First-principles data

crystal; symmetry; case; theory; remark; result
W; Im3̄m, cubic; [1̄11] step on the (211) surface, no reconstruction, monolayer-high; r2SCAN+rVV10 on rescaled PBEsol geometries; "this method missed its lab check; not converged with the slab's thickness or the k-mesh; depends on the convention for the terraces' area, here their perpendicular projection"; isolated-step energy per unit length (extrapolated from terrace widths of 6.7 to 15.6 Å) 79.3 meV/Å
WSi₂; -; [11̄0] step on the (110) surface, C11b structure, unreconstructed, monolayer-high step; DFT (PBEsol); "the same calculation in r2SCAN+rVV10 missed its lab check; not converged with the slab's thickness or the k-mesh; the unreconstructed terrace may be unstable against steps"; isolated-step energy per unit length (extrapolated from terrace widths of 7.8 to 15.6 Å) -18.5 meV/Å